Simulation summary

Formula, Space group, System, Functional, Remark, Result
orthorhombic YFeC, No. 62, -, DFT (r2SCAN), the magnetic order is undecided, net magnetization 0.00 Bohr magnetons per atom
trigonal VSi6C6HS2, No. 156, "double counting: fixed, bands: r2scan, kelvin: 600", "r2SCAN+DMFT at 600 K with a fixed double counting, paramagnetic", -, DMFT gap in the paramagnetic phase 0.0 eV; mass enhancement m*/m from DFT+DMFT 1.26; Sommerfeld constant per formula unit calculated within DMFT 7.3 mJ/(mol K²); largest persistent on-site moment along one axis in the paramagnetic DMFT solution 0.30 Bohr magnetons; largest single-axis instantaneous local moment from dynamical mean-field theory 1.79 Bohr magnetons
monoclinic NiFe3O5F, No. 5, -, r2SCAN+U, -, average volume per atom 10.2 Å3/atom
rhombohedral PbNi2TiO6, No. 146, -, r2SCAN+U, -, crystallographic density Dx 7.09 g/cm^3; energy above the convex hull of competing phases 32 meV/atom
hexagonal Mo2SiO5, No. 189, -, DFT (r2SCAN), -, enthalpy of formation -2.21 eV/atom
monoclinic Zn4O2NF, No. 7, -, hybrid DFT (HSE06), -, calculated direct gap Eg^dir 2.23 eV
orthorhombic Mn2NiSb, No. 31, (100) surface plane, DFT (r2SCAN), -, vacuum work function 4.17 eV
BiRh3S6, P2, -, "a learned potential, on a structure that the potential relaxed and DFT didn't", -, "MLIP-relaxed volume (no DFT relaxation) 18.34 Å3/atom; formation energy from a machine-learning potential on its own relaxed structure without DFT relaxation -0.480 eV/atom; MLP-predicted formation energy with respect to competing phases for a structure relaxed by the MLP only, without DFT 44 meV/atom"
triclinic Ga2SnVO4, No. 2, -, r2SCAN+U+rVV10, -, "largest site-resolved magnetic moment 1.96 Bohr magnetons; magnetization 0.00 T; abs(P(EF)) 0.00 %; lowest energy among non-FM spin configurations, referenced to FM -93 meV per magnetic atom"
ScP3N6, P21, no spin, r2SCAN+rVV10, -, average volume per atom 10.9 Å3/atom
ZrCoRh2, Cmcm, -, DFT (r2SCAN), -, net magnetization 0.00 Bohr magnetons per atom
Ca3NbO5, P21/c, -, DFT (r2SCAN), -, enthalpy of formation -3.11 eV/atom
monoclinic WMo2O7, No. 4, -, r2SCAN+rVV10, -, crystallographic density Dx 7.13 g/cm^3; energy above the convex hull of competing phases 15 meV/atom; crystal binding energy relative to isolated atoms 6.25 eV/atom; total DOS at the Fermi energy 0.14 per eV per atom
hexagonal LaNiSb, No. 194, -, DFT (r2SCAN), -, average volume per atom 23.8 Å3/atom
rhombohedral Ni3WO6, No. 146, -, r2SCAN+U, -, "largest site-resolved magnetic moment 1.68 Bohr magnetons; magnetization 0.00 T; lowest energy among non-FM spin configurations, referenced to FM -7.4 meV per magnetic atom"
monoclinic SrTi2H6, No. 8, -, DFT (r2SCAN), -, average volume per atom 10.1 Å3/atom